Q: What does HSE06 hybrid DFT give for a magnesium dopant on an aluminum site neighboring a gallium dopant on an aluminum site in AlN (charge 0, spin 1/2, about Cs symmetry, nucleus: N with 3 Al at 1.88 to 1.89 Å and 1 Ga at 1.95 Å, 2.99 Å from the atom with the most spin)?
A: The principal ¹⁴N hyperfine value (smallest in size) is -0.88 MHz, the principal ¹⁴N hyperfine value (middle in size) is -0.93 MHz, the principal ¹⁴N hyperfine value (largest in size) is 9.86 MHz and the core-polarization part of the isotropic ¹⁴N hyperfine coupling is -3.51 MHz.

Q: What does HSE06 hybrid DFT give for Ca on Ga's site in wurtzite GaN (P63mc) (charge +1, spin 1, about Cs symmetry, nucleus: N with 4 Ga at 1.93 to 1.96 Å, 2.91 Å from the atom with the most spin, mean of 2 alike)?
A: The principal ¹⁴N hyperfine value (smallest in size) is 0.01 MHz, the principal ¹⁴N hyperfine value (middle in size) is 0.02 MHz, the principal ¹⁴N hyperfine value (largest in size) is 5.68 MHz and the core-polarization part of the isotropic ¹⁴N hyperfine coupling is -1.88 MHz.

Task: estimate the HSE06 hybrid DFT result for a beryllium dopant on a boron site neighboring a boron-on-nitrogen antisite defect in h-BN (P6₃/mmc, No. 194) (at the measured lattice, charge 0, spin 1/2, about Cs symmetry, nucleus: N with 3 B at 1.41 to 1.46 Å, 2.66 Å from the atom with the most spin, mean of 2 alike).
Answer: principal ¹⁴N hyperfine value (smallest in size) -0.52 MHz, principal ¹⁴N hyperfine value (middle in size) -1.06 MHz, principal ¹⁴N hyperfine value (largest in size) 4.10 MHz and core-polarization part of the isotropic ¹⁴N hyperfine coupling -1.63 MHz

Task: estimate the HSE06 hybrid DFT result for a nitrogen dopant on an oxygen site neighboring a carbon dopant on an oxygen site in m-ZrO₂ (charge +2, spin 1/2, on the O site with 3 Zr at a mean 2.09 Å and the O site with 3 Zr at a mean 2.09 Å, about C1 symmetry, nucleus: N with 1 C at 1.23 Å and 3 Zr at 2.28 to 2.66 Å, part of the defect, 1.23 Å from the atom with the most spin).
Answer: principal ¹⁴N hyperfine value (smallest in size) -9.20 MHz, principal ¹⁴N hyperfine value (middle in size) -10.8 MHz, principal ¹⁴N hyperfine value (largest in size) 19.7 MHz and core-polarization part of the isotropic ¹⁴N hyperfine coupling -8.65 MHz

Q: What does HSE06 hybrid DFT give for Re on Si's site in beta-Si3N4 (P63/m) (charge +2, spin 1/2, about Cs symmetry, nucleus: N with 2 Si at 1.77 to 1.79 Å and 1 Re at 1.85 Å, 1.85 Å from the atom with the most spin)?
A: The principal ¹⁴N hyperfine value (smallest in size) is 0.28 MHz, the principal ¹⁴N hyperfine value (middle in size) is -5.52 MHz, the principal ¹⁴N hyperfine value (largest in size) is -7.49 MHz and the core-polarization part of the isotropic ¹⁴N hyperfine coupling is -0.04 MHz.